Calculated properties

Crystal, Symmetry, Case, expt., Functional, Result
Ga7N5P2, I-4m2, "+2% uniaxial strain along [001], other dimensions held", -, GGA-PBEsol, "density of states within about 0.4 eV of the Fermi level 0.078 states/eV per atom; energy relative to the unstrained cell 3.158 meV/atom; uniaxial stress, positive in tension 3.770 GPa"
NpAl2, Fd-3m, -, saturation moment per atom = 0.533 μB (0 K), HSEsol, net magnetic moment 1.45 μB/atom